TaW₃S₇Te (space group P3m1), substitutional Cl impurity at the S site (Cl_S) (site 3 of 7), 1 of 28 replaced / rev-vdW-DF2 / density of states within about 0.4 eV of the Fermi level: 0.301 states/eV per atom
Ti₃Fe₄Ga (space group P4/mmm), neutral Ti-site vacancy (V_Ti) (14-fold site), 32-site supercell / r²SCAN (remark: doubtful) / density of states within about 0.4 eV of the Fermi level: 0.599 states/eV per atom / spin polarisation near the Fermi level: -29.27 % / net spin moment of the cell: 5.938 μB / largest spin moment on one atom: 2.101 μB
Mg₃Y₃IrAgCu (space group P3), neutral Mg-on-Y antisite (Mg_Y), 27-site supercell / rev-vdW-DF2 / density of states within about 0.4 eV of the Fermi level: 0.684 states/eV per atom
Zr₂VAl₃ (space group R-3m), neutral Al-site vacancy (v_Al), 24-site supercell / r²SCAN / density of states within about 0.4 eV of the Fermi level: 0.861 states/eV per atom